Computed values

ZrSiO4 (I41/amd, tetragonal), Ge on the Zr site (Ge_Zr) by HSE06 -> lowest stable charge state -2 e
2H-WSe2 (P63/mmc), C on W's site by HSE06 -> lowest stable charge state -2 e
Y3Al5O12 garnet, Re on the Y site (Re_Y) by r2SCAN with HSE06 band edges -> lowest stable charge state -2 e
zinc-blende AlSb, substitutional Bi impurity at the Al site by r2SCAN+rVV10 with HSE06 band edges -> lowest stable charge state 0.00 e